Simulation summary

formula, case, functional, remark, net areal density of Al atoms added per cycle at 300 °C [atoms/nm²], net areal density of Cu atoms added per cycle at 300 °C [atoms/nm²], net areal density of Al atoms added per cycle at 400 °C [atoms/nm²], net areal density of Cu atoms added per cycle at 400 °C [atoms/nm²]
"thermal ALD of CuAl2 on Al/Cu-terminated θ-CuAl2(101) from Cu(hfac)(vtms), then Al(CH3)3", "doses: 10 Pa for 2 s then 100 Pa for 10 s, with 5 s purges, hfac: hexafluoroacetylacetonate, vtms: vinyltrimethylsilane, SiC5H12", a mean-field microkinetic model on rev-vdW-DF2 (worse than guessing on published processes), "this model missed its lab check; the precursor already loosens a ligand as it lands; the model has no sink for the precursor's carbon, so any that stays limits growth; saturation is unsure, as dense layers rebuild the surface; no growth of CuAl2, with solid C favoured; that may be false, as this functional puts deposition too far uphill; the co-reactant alone keeps depositing its own metal", 0.00, 0.00, 0.00, 0.00